According to PBEsol on HSE06 geometries, a defect pair of N-site C and B-site Mg (CN–MgB) in zinc-blende boron nitride (charge +1, spin 1/2, about C1 symmetry, nucleus: N with 3 B at 1.50 to 1.52 Å and 1 Mg at 1.86 Å, 2.91 Å from the atom with the most spin) (remark: probably depends on the cell's size) has an isotropic hyperfine parameter A_iso of ¹⁴N of 1.02 MHz, an axial part b of the ¹⁴N hyperfine interaction (A∥ = a_iso + 2b) of 3.03 MHz, a ¹⁴N nuclear quadrupole coupling constant of -2.54 MHz and an atomic spin population (Voronoi partitioning) of 0.052 electrons.
At the DD-PBE0 on HSE06 geometries level, Al-site Li (LiAl) in AlN (aluminum nitride) (charge +1, spin 3/2, about C3v symmetry, nucleus: N with 3 Al at 1.89 to 1.92 Å and 1 Li at 2.09 Å, with the most spin, mean of 3 alike) shows an isotropic hyperfine parameter A_iso of ¹⁴N of 6.01 MHz, an axial part b of the ¹⁴N hyperfine interaction (A∥ = a_iso + 2b) of 11.2 MHz, a ¹⁴N nuclear quadrupole coupling constant of 5.41 MHz and an atomic spin population (Voronoi partitioning) of 0.718 electrons.
According to DD-PBE0 on HSE06 geometries, Nb on Ga's site in wurtzite GaN (P63mc) (charge +1, spin 1/2, about C1 symmetry, nucleus: N with 3 Ga at 1.97 to 1.98 Å and 1 Nb at 2.05 Å, 2.05 Å from the atom with the most spin) has an isotropic hyperfine parameter A_iso of ¹⁴N of -3.14 MHz, an axial part b of the ¹⁴N hyperfine interaction (A∥ = a_iso + 2b) of 1.76 MHz, a ¹⁴N nuclear quadrupole coupling constant of -0.99 MHz and an atomic spin population (Voronoi partitioning) of 0.044 electrons.
According to PBEsol on HSE06 geometries, a defect pair of Si-site Al and antisite O on the N sublattice (AlSi–ON) in sinoite (disilicon dinitride oxide) (charge -1, spin 1/2, about C1 symmetry, nucleus: N with 3 Si at 1.73 to 1.74 Å, 2.73 Å from the atom with the most spin) (remark: this charge is never the stable one) has an isotropic hyperfine parameter A_iso of ¹⁴N of 7.54 MHz, an axial part b of the ¹⁴N hyperfine interaction (A∥ = a_iso + 2b) of 2.19 MHz, a ¹⁴N nuclear quadrupole coupling constant of -1.93 MHz and an atomic spin population (Voronoi partitioning) of 0.054 electrons.
According to DD-PBE0 on HSE06 geometries, a defect pair of O-site N and Hf-site Y (NO–YHf) in monoclinic hafnia (charge +3, spin 1/2, on the O site with 3 Hf at a mean 2.08 Å, about C1 symmetry, nucleus: N with 2 O at 1.34 to 1.36 Å, 2 Hf at 2.47 to 2.58 Å and 1 Y at 2.95 Å, part of the defect and with the most spin) has an isotropic hyperfine parameter A_iso of ¹⁴N of 40.5 MHz, an axial part b of the ¹⁴N hyperfine interaction (A∥ = a_iso + 2b) of 40.8 MHz, a ¹⁴N nuclear quadrupole coupling constant of 4.94 MHz and an atomic spin population (Voronoi partitioning) of 0.657 electrons.
According to PBEsol on HSE06 geometries, a defect pair of Si-site Hf and Si-site P (HfSi–PSi) in β-silicon nitride (charge 0, spin 1/2, about C1 symmetry, nucleus: N with 3 Si at 1.73 to 1.76 Å, 3.17 Å from the atom with the most spin) (remark: this charge is never the stable one) has an isotropic hyperfine parameter A_iso of ¹⁴N of 36.4 MHz, an axial part b of the ¹⁴N hyperfine interaction (A∥ = a_iso + 2b) of 2.09 MHz, a ¹⁴N nuclear quadrupole coupling constant of -1.92 MHz and an atomic spin population (Voronoi partitioning) of 0.069 electrons.
According to PBEsol on HSE06 geometries, a defect pair of O-site N and O-site N (NO–NO) in InGaZnO4 (IGZO) (P2/m) (Ga and Zn ordered in rows, charge +1, spin 1/2, on the O site with 2 Ga and 2 Zn at a mean 1.99 Å and the O site with 2 Ga and 2 Zn at a mean 1.99 Å, about C2h symmetry, nucleus: N with 1 N at 1.39 Å, 1 Ga at 1.85 Å and 2 Zn at 2.27 to 2.29 Å, part of the defect and with the most spin, mean of 2 alike) has an isotropic hyperfine parameter A_iso of ¹⁴N of 10.5 MHz, an axial part b of the ¹⁴N hyperfine interaction (A∥ = a_iso + 2b) of 19.0 MHz and an atomic spin population (Voronoi partitioning) of 0.377 electrons.
According to PBEsol on HSE06 geometries, a defect pair of O-site N and Ga-site Sn (NO–SnGa) in β-gallium(III) oxide (C2/m) (charge +1, spin 1/2, on the Ga site with 6 O at a mean 2.00 Å and the O site with 3 Ga at a mean 1.87 Å, about Cs symmetry, nucleus: N with 2 Ga at 1.89 Å and 1 Sn at 2.05 Å, part of the defect and with the most spin) has an isotropic hyperfine parameter A_iso of ¹⁴N of 25.3 MHz, an axial part b of the ¹⁴N hyperfine interaction (A∥ = a_iso + 2b) of 36.5 MHz, a ¹⁴N nuclear quadrupole coupling constant of 3.27 MHz and an atomic spin population (Voronoi partitioning) of 0.777 electrons.